| compound | case | functional | remark | BE(Mo 3d5/2) relative to the Fermi edge with single-line experimental calibration [eV] | XPS chemical shift of Mo 3d5/2 from the substrate component [eV] | initial-state part of BE(Mo 3d5/2) − BE(substrate Mo 3d5/2) [eV] | final-state (screening) contribution to the Mo 3d5/2 binding energy shift from the substrate line [eV] |
|---|---|---|---|---|---|---|---|
| Mo(110) surface with a 1/2 ML (2×1) oxygen overlayer in threefold sites | surface Mo atom (bonded to O and 10 Mo, and to O of the adsorbate; 1.2 Å below the adsorbate-free surface's top heavy atom; one of 2 alike) beside reacted MeSO3H (split into CH3O3S (on Mo) and H (on O)), θ = 0.89 nm⁻² | r2SCAN ΔSCF on r2SCAN+rVV10 geometries | its lab check passed, but had no case like this; other products may be lower | 228.06 | 0.17 | 0.32 | -0.15 |